r2SCAN gives orthorhombic KBiHf2O6 [Pmm2] (under 2.5 GPa) a calculated direct gap Eg,dir of 4.001 eV.
HSE06@PBE gives monoclinic ordered Hf0.5Zr0.5Se1.5S1.5 [Pm] a calculated direct gap Eg,dir of 1.060 eV.
HSE06@PBE gives tetragonal Pb3STe2 [I4/mmm] (-2.4% uniaxial strain parallel to [001]) a calculated direct gap Eg,dir of 0.439 eV.
PBEsol gives spinel MgRh2O4 (+2% biaxial strain parallel to (111), zero out-of-plane strain) a calculated direct gap Eg,dir of 0.959 eV.
HSE06 gives cubic KCaHfNbO6 [F-43m] a calculated direct gap Eg,dir of 3.902 eV.
WC predicts that tetragonal Ba2S3 [I41md] has a calculated direct gap Eg,dir of 1.435 eV.
PBE predicts that rhombohedral ordered AlAs0.125P0.375Sb0.5 [R3m] has a calculated direct gap Eg,dir of 0.410 eV.
LDA gives monoclinic SnPbO2 [Cm] a calculated direct gap Eg,dir of 1.539 eV.